{"compound": "Ca1 Co1 O5 Ru1", "space_group": "P-1", "method": "HSE06", "theoretical band gap [eV]": 1.68}
{"compound": "Al4SbAs3", "space_group": "P-43m", "method": "HSEsol, of the electrons alone, at long wavelengths", "n_max − n_min": 0.000, "refraction index": 2.961}
{"compound": "Hf1 S6 Zr1", "space_group": "Pm", "system": "scheme: MBD-FI, parts: layers", "method": "HSE06+TS (on r2SCAN+rVV10's structures)", "HSE06+TS exfoliation energy [meV/Å²]": 26.8}
{"compound": "Ge5 Pd3 Pr2", "space_group": "Ibam", "method": "r²SCAN", "bulk modulus B [GPa]": 109}
{"compound": "In2SnS", "space_group": "I-42d", "method": "r²SCAN", "volume per atom [Å³ per atom]": 30.9}
{"compound": "Au1 F6 Ni1", "space_group": "P-1", "method": "r²SCAN", "formation enthalpy [eV/atom]": -1.50}
{"compound": "S1 Sb2 Te2", "space_group": "R-3m", "method": "an independent-particle absorption spectrum (r2SCAN+rVV10, shifted to G0W0's gap)", "Δn(ω→0) in the IPA": 0.599, "polarization anisotropy of the absorption onset [eV]": 0.15, "long-wavelength refractive index (IPA)": 4.98, "IPA optical dielectric constant": 24.81, "theoretical maximum solar cell efficiency for a film 100 nm thick [%]": 9.5, "theoretical energy of the absorption threshold above the fundamental gap [eV]": 0.37}
{"compound": "Fe1 Ir1", "space_group": "P-6m2", "system": "j: 1.05, double counting: fixed, bands: r2scan, kelvin: 600", "method": "r2SCAN+DMFT at 600 K with J = 1.05 eV and a fixed double counting", "relative change in resistivity for a tenfold reduction in the assumed scattering rate [%]": 15, "S²σ (paramagnetic, DMFT, T = 600 K) [μW/(cm K²)]": 0.2, "κe(600 K) from paramagnetic DMFT [W/(m K)]": 25.2}